DFT results

compound & space group & method & remark & enthalpy of formation [eV atom⁻¹] \\
\hline
Al4P2BiSb & P-4m2 & GGA-PBEsol & - & -0.21 \\
IrAu3 & I4/mmm & HSE & doubtful: it includes the strain energy of another functional's geometry & 0.43 \\